At the ωB97M-V//ωB97X-D3(BJ) level, the reaction La(SH)⁺(g) → La⁺(g) + SH(g) (remark: not checked against measurements; an atom's spin-orbit lowering may be too small) shows a 0 K dissociation energy of 3.68 eV.
At the transition-state theory on rev-vdW-DF2//r2SCAN+rVV10 level, the etch step (*N)2(*NH)SiF + HF(g) → (*N)2SiF2···*NH2 (HF adding across the Si-N back bond (to *NH)) on β-Si3N4(0001) surface with 6.0 OH groups and 6.0 NH groups per nm² (1.50 nm² cell) (remark: r2SCAN+rVV10 missed its lab check on barriers; the surface is metastable, as it has a lower form) shows a log10(r/s⁻¹) for barrier crossing per vacant site from the gas at 1 Torr and 25 °C of -10.5, a log10(r/s⁻¹) for barrier crossing per vacant site from the gas at 1 Torr and 250 °C of -5.0, a log10(r/s⁻¹) for barrier crossing per vacant site from the gas at 1 Torr and 600 °C of -2.0, a log10 of the forward rate constant (s⁻¹) at 25 °C, starting from the adsorbed reactant of -6.4, a log10 of the forward rate constant (s⁻¹) at 250 °C, starting from the adsorbed reactant of 1.6 and a log10 of the forward rate constant (s⁻¹) at 600 °C, starting from the adsorbed reactant of 5.7.
At the HSE06 on r2SCAN+rVV10 geometries level, Cd-doped wurtzite ZnO with Cd on 41.7% of cation sites (stress-free, one quasi-random Zn28Cd20O48 cell, lowest unconstrained path found for polarization reversal in 48 formula units) shows a calculated VBM–CBM gap (at the transition state) of 1.77 eV.
According to scalar-relativistic PBE0, a free pair of neutral selenium and ruthenium atoms (lowest electronic state found, classical scattering by the repulsive part of the potential, by centre-of-mass energy) (remark: not checked against measurements) has an elastic momentum-transfer cross section Q_m at 100 eV of 4.44 Å², an elastic momentum-transfer cross section Q_m at 300 eV of 2.89 Å², an elastic momentum-transfer cross section Q_m at 1000 eV of 1.56 Å² and an elastic momentum-transfer cross section Q_m at 3000 eV of 0.829 Å².
According to RPBE//rev-vdW-DF2, Al(CH3)2Cl adsorbed on Al-terminated θ-CuAl2(001) (remark: the same calculation in rev-vdW-DF2 missed its lab check on binding energies) has an adsorption Gibbs free energy ΔG_ads(T, p) at T = 200 °C and p = 10 Pa, harmonic approximation of 0.74 eV, an adsorption Gibbs free energy ΔG_ads(T, p) at T = 300 °C and p = 10 Pa, harmonic approximation of 1.00 eV and an adsorption Gibbs free energy ΔG_ads(T, p) at T = 400 °C and p = 10 Pa, harmonic approximation of 1.26 eV.
At the rev-vdW-DF2 level, the transition state for diffusion of B into the Ru/Si-terminated CsCl-type RuSi(110) surface (1.4 B atoms/nm², between its most stable site on the surface and that up to 2.15 Å deep) shows a maximum atomic displacement d_max in the host of 1.20 Å and a lattice distortion energy of the host of 1.61 eV.
According to ωB97M-V/SMD//B3LYP-D4, the cleavage of the Si–O bond of the borosilicate glass model cluster Si(OH)3-OB(OH)3⁻ by aqueous H3PO4 (3 further explicit waters, etchant at 1 mol/L, associative path) (remark: this method missed its lab check) has a ΔE‡_elec(gas) contribution to ΔG‡ (25 °C) of 38.7 kJ/mol, an implicit solvation contribution to the free energy barrier at 25 °C of 20.6 kJ/mol, a ZPE contribution to ΔG‡ at 25 °C of -4.8 kJ/mol, a thermal enthalpy contribution to the Gibbs free energy of activation at 25 °C of -3.0 kJ/mol and an entropic contribution (−TΔS‡) to the Gibbs free energy of activation at 25 °C of 7.5 kJ/mol.
According to BEEF-vdW on rev-vdW-DF2 geometries, an ordered monolayer of the thiol C11H24S (R-SH → RS* + ½ H2, R = undecyl) on (0001) face of bare ruthenium (4.54 molecules per nm², 2 per cell) (remark: not checked against measurements) has a SAM formation energy per molecule vs the unfunctionalized surface and gas-phase precursor (negative if exothermic) of -2.35 eV and a bare-substrate work function of 5.23 eV.
According to rev-vdW-DF2, the reaction cyclo[CCCH2CH2CCHCH2CH]* + O* → cyclo[CCCH2CH2CCCH2CH]* + OH* on Ir(111) (remark: this method missed its lab check) has a reaction barrier referenced to the separately adsorbed reactants of 1.41 eV.
According to optB88-vdW//rev-vdW-DF2, Cp adsorbates on CoSi2(111) with Si termination (1.49 nm² cell) (remark: not checked against measurements) has a mean reaction energy per adsorbate for forming the adlayer from CH4(g) and H2(g), at 5.4 nm⁻² of 6.02 eV.
According to LC-ωPBE-D3(BJ)/SMD//B3LYP-D4, aqueous-phase F⁻-induced Si–O cleavage of the borosilicate glass model SiF3–OB(OH)2 (3 further explicit waters, etchant at 1 mol/L, associative path) (remark: this method missed its lab check) has a relative Gibbs energy of the pre-reactive complex (25 °C, separated reactants as zero) of 18.4 kJ/mol, a ΔG of the first intermediate (adduct) vs. separated reactants at 25 °C of -31.6 kJ/mol, a ΔG(separated reactants → transition state 2) for forming the Si–O bond at 25 °C of -11.4 kJ/mol, a second-intermediate free energy referenced to the free reactants (adduct, 25 °C) of -30.4 kJ/mol, a Gibbs free energy of TS3 (3 H transfers) relative to the separated reactants at 25 °C of -0.3 kJ/mol and a G(INT3, adduct) − G(separated reactants) at 25 °C of -17.5 kJ/mol.
At the r²SCAN level, a Zn atom (bonded to 5 O; 3.62 Å from the defect) at an O vacancy (charge 0; the missing O was bonded to 3 In and 1 Ga; nearest metals Ga at 1.4 Å, In at 1.9 Å, In at 2.2 Å, In at 2.6 Å and Ga at 3.4 Å) in amorphous InGaZnO4 (remark: not checked against measurements; a learned potential made the glass; with the core hole its sign may differ) shows a Zn 1s binding energy shift without final-state effects, relative to the Zn average in the defect-free film of 0.07 eV and an initial-state ΔBE(Zn 1s) vs. the same atom without the defect of 0.15 eV.
According to HSE06, a phosphorus substitutional on germanium in cristobalite-like germanium diselenide (I-42d) (remark: a further charge may be stable; this method missed its lab check) has an upper limit of the stable charge-state range of 1 e and a lowest stable charge state of -1 e.
At the B3LYP-D4/C-PCM level, the fourth transition state in the aqueous cleavage of the Si-N bond of Si(OH)3-NHCH3 (a cluster model of SiCN) by OH⁻ (3 further explicit waters, etchant at 1 mol/L, associative path; at this point: Si-N breaks) shows a length of the Si–N bond to the leaving group of 2.735 Å and an imaginary frequency magnitude of 74 cm⁻¹.
At the optB88-vdW//rev-vdW-DF2 level, WOCl4* → WCl4* + O* on W(110) (remark: this method puts whole depositions too far uphill) shows a surface reaction energy ΔE, each adsorbate in its own cell of -1.04 eV.
At the HSE06-D3(BJ)//r2SCAN+rVV10 level, the reaction H* + H* → H2(g) (recombinative desorption) at two neighbouring rebonded atoms at a step's foot (Si-H and Ge-H) on rebonded SB-stepped Si(001)-2×1 surface (otherwise bare) (4.73 nm² cell) (remark: not checked against measurements; a structure isn't fully relaxed; the steps were kept buckled, though a level form with spins is lower in some methods) shows a ΔE_rxn (separated products) of 1.76 eV, a reaction energy to the adsorbed products, before desorption of 1.64 eV and an energy required to desorb the gaseous product of 0.12 eV.
According to rev-vdW-DF2 on r2SCAN+rVV10 geometries, one Ni atom on free-standing monolayer 1H-MoSe2 with a vacancy of one Mo and three of its Se neighbours (cut from the upper face) (remark: not checked against measurements; the top is a crossing of two electronic states; assumes that the spin changes freely; leaving the opening costs more) has a through-sheet diffusion barrier from above, starting at the landing site of 0.12 eV and an E_b(bottom→top) through the sheet, referenced to the landing site of 0.07 eV.
According to r2SCAN+rVV10, octafluorocyclobutane adsorbed on bare rutile TiO2(110) (coverage 0.87 per nm², intact) has an adsorption-induced deformation energy of the surface of 0.03 eV, a molecular deformation energy on adsorption of 0.03 eV, an interaction energy between the distorted adsorbate and distorted surface of -0.71 eV and an E_c^nl contribution to E_ads of -0.39 eV.
At the HSE06 level, Mn on Ga's site next to a vacancy of Ga in wurtzite GaN (P63mc) (net spin 1 μB at charge +2 and 2 μB at charge +1) (remark: the spin is unsure; may be a broken-symmetry spin state; such values missed their lab check) shows a relaxation energy in charge state +2, from the equilibrium geometry of charge state +1 of 0.65 eV, a Huang–Rhys S of the final charge state +2 after a vertical transition at the geometry of charge state +1 of 17, an effective phonon energy ħΩ in charge state +2, along the +2/+1 configuration coordinate of 33 meV, a relaxation energy in charge state +1, from the equilibrium geometry of charge state +2 of 0.61 eV, a Huang–Rhys S of the final charge state +1 after a vertical transition at the geometry of charge state +2 of 16 and an effective phonon energy ħΩ in charge state +1, along the +2/+1 configuration coordinate of 33 meV.
At the r2SCAN+rVV10 level, the band of the antisymmetric Si-H stretch of SiH2 bonded to two Ge (one mode per cell) at the reacting site after the step SiH2(g) → SiH2* (at the two atoms of one dimer (bare Ge and bare Ge)) on silicon (001) (clean, 2x1 reconstruction) (2.4 nm² cell) (remark: the product may have lower forms) shows an average length of the bonds undergoing the stretching vibration of 1.481 Å and a longitudinal Cartesian force constant between the bonded atoms of 17.2 eV/Å².
At the harmonic transition-state theory on RPBE//rev-vdW-DF2 level, Al(N(CH3)2)Cl2* decomposition to Al(N(CH3)2)Cl* + Cl* over the Al/Co-terminated (110) surface of CoAl shows a lg(k_fwd/s⁻¹) at 200 °C of 12.0, a lg(k_fwd/s⁻¹) at 300 °C of 12.1, a lg(k_fwd/s⁻¹) at 400 °C of 12.2, a lg(k_rev/s⁻¹) at 300 °C, site-normalised, unit coverages of 9.3 and a common logarithm of the reaction probability per molecule striking the surface from the gas at 300 °C of 0.0.
According to BEEF-vdW on rev-vdW-DF2 geometries, an ordered monolayer of the aminosilane C8H21NSi (O-H* + R-SiMe2(NMe2) → O-SiMe2R* + HNMe2, R = butyl) on α-quartz SiO2(0001) with 9.7 geminal silanols per nm² (2.44 molecules per nm², 2 per cell) (remark: this kind of calculation missed its lab check; such changes were mostly too negative) has a vacuum level shift ΔE_vac on coating, excluding band bending of -0.95 eV.
At the transition-state theory on r2SCAN+rVV10 level, the reaction HfCl4 → HfCl3* + Cl* on amorphous Al2O3 with 7.2 OH per nm² (1.11 nm² cell, gas at 10 Pa) (remark: this method missed its lab check on sticking probabilities; includes a surface proton's move; one patch of a glass that a learned potential made; other bonds change too; the product can fall back, so it assumes a further step that takes 1 s; the product is barely a minimum; the slab has a lower form) shows a common logarithm of the net per-site reaction rate in s⁻¹ at 150 °C, competition from other reactions ignored of -1.8, a common logarithm of the net per-site reaction rate in s⁻¹ at 250 °C, competition from other reactions ignored of -1.5, a common logarithm of the net per-site reaction rate in s⁻¹ at 350 °C, competition from other reactions ignored of -1.2 and a common logarithm of the net per-site reaction rate in s⁻¹ at 450 °C, competition from other reactions ignored of -1.1.
According to r2SCAN-D4//PBE0-D3(BJ), the gas-phase reaction Hf(nPr)(OMe)3 → HfH(OMe)3 + propene (remark: not checked against measurements) has an enthalpy of activation at 298 K (one step) of 129.0 kJ/mol.
At the CCSD(T)//ωB97X-D3(BJ) level, the gas-phase dissociative electron attachment e⁻ + PbOCl2 → PbOCl + Cl⁻ (remark: not checked against measurements) shows a thermodynamic threshold (T = 0 K) of -1.78 eV.
According to PBE0-D3(BJ)//ωB97X-D3(BJ), the P(NH2)⁻ + H dissociation channel of electron attachment to an isolated PH(NH2) molecule (remark: not checked against measurements; a structure keeps a stray imaginary mode) has a thermodynamic threshold (T = 0 K) of 2.64 eV.
According to DLPNO-CCSD(T)/CBS//B3LYP-D4 plus ωB97M-V/SMD solvation, the aqueous cleavage of the Si-N bond of Si(NHSiH3)F2-NHSiH3 (a cluster model of silicon nitride) by F⁻ (3 further explicit waters, etchant at 1 mol/L, associative path) (remark: this method missed its lab check) has a relative Gibbs energy of the pre-reactive complex (25 °C, separated reactants as zero) of 26.7 kJ/mol, a ΔG‡(TS1) vs. separated reactants (Si–O formation + H transfer, 25 °C) of 57.8 kJ/mol, a ΔG of the first intermediate (adduct) vs. separated reactants at 25 °C of 26.6 kJ/mol, a ΔG(TS2, 2 H transfers) vs. separated reactants at 25 °C of 61.1 kJ/mol, a second-intermediate free energy referenced to the free reactants (adduct, 25 °C) of 16.1 kJ/mol and a Gibbs free energy of TS3 (Si-F bond formation) relative to the separated reactants at 25 °C of 59.2 kJ/mol.
According to RPBE on rescaled r2SCAN geometries, a free-standing [2-1-10] nanowire (d = 0.48 nm) of NbSi2 (niobium disilicide) (P6_222) (6 atoms per repeat, as Nb2Si4, 300 K, current along the wire) (remark: not checked against measurements; partly reconstructed from the ideal cut) has a ballistic conductance at -0.2 eV relative to the Fermi level of 0.995 G₀, a ballistic conductance at -0.1 eV relative to the Fermi level of 0.843 G₀, a ballistic conductance at +0.1 eV relative to the Fermi level of 1.29 G₀ and a ballistic conductance at +0.2 eV relative to the Fermi level of 3.14 G₀.
According to r2SCAN-D4//ωB97X-D3(BJ), the reaction CuF(NH2)(g) + e⁻ → CuF(g) + NH2⁻(g) (remark: not checked against measurements; the double hybrid and the other functionals disagree) has a thermodynamic threshold (T = 0 K) of 2.56 eV.
According to B2GP-PLYP-D3(BJ)//ωB97X-D3(BJ), the gas-phase dissociative ionization e⁻ + GeH3(SMe) → GeH2(SMe)⁺ + H + 2 e⁻ (remark: not checked against measurements) has a thermodynamic threshold (T = 0 K) of 10.31 eV.
At the scalar-relativistic PBE0 level, a free pair of neutral niobium and tantalum atoms (lowest electronic state found, relative to the separate atoms) (remark: not checked against measurements) shows an interaction energy at a separation of 0.8 Å of 594.7 eV, an interaction energy at a separation of 0.9 Å of 353.5 eV and an interaction energy at a separation of 1 Å of 211.2 eV.
At the B2GP-PLYP-D3(BJ)//ωB97X-D3(BJ) level, cleavage of the NbCl4(OH2)–Cl bond in gas-phase NbCl5(OH2) (remark: not checked against measurements) shows a ΔE_diss(0 K) of 3.00 eV.